DFT results

crystal	symmetry	system	theory	remark	result
Ag2Al	Pmmn	-1.5% biaxial strain in the (001) plane	EAM (force field)	-	strain energy per atom 3.800 meV per atom; half-trace of the in-plane stress tensor (compression negative) -2.460 GPa
beta-dichromium nitride	P3̄1m	uniaxial [11̄00] strain of +1%	PET-OMat-S (machine-learned potential)	-	strain energy per atom 0.716 meV per atom; uniaxial stress (tension positive) 2.364 GPa
Ti₃Si₅C₈	P3m1	(112̄0) biaxial strain, ε = -1%	r²SCAN	-	strain energy per atom 3.169 meV per atom; half-trace of the in-plane stress tensor (compression negative) -4.362 GPa
Tl4MnSnF12	R-3m	-1% biaxial strain in the (0001) plane	MACE-MPA-0 (machine-learned potential)	-	strain energy per atom 0.357 meV per atom; half-trace of the in-plane stress tensor (compression negative) -0.280 GPa
BaSrNH	Cm	(010) biaxial strain, ε = -1%	GGA-PBEsol	-	strain energy per atom 1.075 meV per atom; half-trace of the in-plane stress tensor (compression negative) -0.760 GPa
ordered Hf₂NiAs₀.₇₅P₀.₂₅	Cm	biaxially strained by +1.5% in the (001) plane, cell otherwise fixed	SevenNet-l3i5 (machine-learned potential)	-	strain energy per atom 7.886 meV per atom; half-trace of the in-plane stress tensor (compression negative) 4.744 GPa
Sc₄NiPt₃Cu₄Sn₄	P4̄3m	biaxially strained by +3% in the (001) plane, cell otherwise fixed	GGA-PBEsol	doubtful	strain energy per atom 22.35 meV per atom
CrRu2Rh6	C2/m	+2.4% biaxial strain in the (001) plane	r²SCAN	doubtful	strain energy per atom 25.89 meV per atom
ordered CdS₀.₅Se₀.₂₅Te₀.₂₅	P3m1	-3% [0001] uniaxial strain, lateral dimensions fixed	AM05	-	strain energy per atom 6.579 meV per atom; uniaxial stress (tension positive) -2.453 GPa
SnMo₃S₇Te	P3m1	[11̄00], [0001] shear strain component = +3%	PET-OMat-S+D3(BJ) (machine-learned potential)	-	strain energy per atom 0.679 meV per atom; τ 0.379 GPa
BaZnSb₂	P4/nmm	(001) biaxial strain, ε = +1.6%	PET-OMAD-S (machine-learned potential)	-	strain energy per atom 3.187 meV per atom; half-trace of the in-plane stress tensor (compression negative) 1.142 GPa
Mn₂Ga₅	P4/mbm	(110) biaxial strain, ε = +2.4%	MACE-MPA-0 (machine-learned potential)	-	strain energy per atom 9.185 meV per atom; half-trace of the in-plane stress tensor (compression negative) 3.815 GPa
ordered Ge₀.₉Sn₀.₁	I4̄	(001) biaxial strain, ε = -0.8%	r²SCAN	-	strain energy per atom 1.413 meV per atom; half-trace of the in-plane stress tensor (compression negative) -1.040 GPa
cubic antiperovskite Ca₃GeO	-	(001) biaxial strain, ε = +1%	GGA-PBEsol	-	strain energy per atom 1.641 meV per atom; half-trace of the in-plane stress tensor (compression negative) 1.419 GPa
GeSi7C2	R3m	-0.5% biaxial strain in the (11-20) plane	SevenNet-0 (machine-learned potential)	-	strain energy per atom 0.495 meV per atom; half-trace of the in-plane stress tensor (compression negative) -0.977 GPa
ordered Ga₀.₅Al₀.₅Se	I4/mcm	(001) biaxial strain, ε = +1.5%	SCAN+rVV10	-	strain energy per atom 1.757 meV per atom; half-trace of the in-plane stress tensor (compression negative) 0.927 GPa
WRh₂Al	P4/mmm	(100) biaxial strain, ε = +1%	SCAN	doubtful: the differences between the cells may be largely numerical noise or rounding	strain energy per atom 5.871 meV per atom
ZrTa₆C₇	C2/m	(001) biaxial strain, ε = +2%	PET-MAD-S 1.6 (machine-learned potential)	-	strain energy per atom 12.71 meV per atom; half-trace of the in-plane stress tensor (compression negative) 8.962 GPa
Pd₄Ag₅	C2/m	(001) biaxial strain, ε = +0.75%	PET-MAD-S 1.6 (machine-learned potential)	-	strain energy per atom 0.885 meV per atom; half-trace of the in-plane stress tensor (compression negative) 1.045 GPa
HfGeO4	Cmmm	-2.4% biaxial strain in the (100) plane	WC	-	strain energy per atom 21.71 meV per atom; half-trace of the in-plane stress tensor (compression negative) -13.78 GPa
CsCl-type TiRu	-	[110], [001] shear strain component = +4.5%	PET-OMAD-S (machine-learned potential)	-	strain energy per atom 7.524 meV per atom; τ 3.804 GPa
Al3Sb2As	Cmcm	+1.2% uniaxial strain along [001]	PET-MAD-S 1.6 (machine-learned potential)	-	strain energy per atom 0.633 meV per atom; uniaxial stress (tension positive) 0.817 GPa
Nb₅Te₂	I4/mmm	(001) biaxial strain, ε = +1%	r2SCAN+D3(BJ)	doubtful	strain energy per atom 2.641 meV per atom
HfCoGe	Pnma	+2.4% biaxial strain in the (001) plane	GGA-PBEsol	-	strain energy per atom 13.07 meV per atom; half-trace of the in-plane stress tensor (compression negative) 5.711 GPa